| Crystal | Symmetry | Case | Functional | Remark | Result |
|---|---|---|---|---|---|
| trigonal Sc3MnAl3Si2 | P31m | neutral silicon-on-aluminum antisite defect, 27-site supercell | PBEsol | not the ground state | density of states within about 0.4 eV of the Fermi level 0.531 states/eV per atom; spin polarisation near the Fermi level -42.11 %; net spin moment of the cell 3.159 μB; largest spin moment on one atom 1.634 μB |
| orthorhombic YAsSe | Pnma | (010) surface, 7.7 Å thin film | mTASK | - | ionization potential 4.8 eV |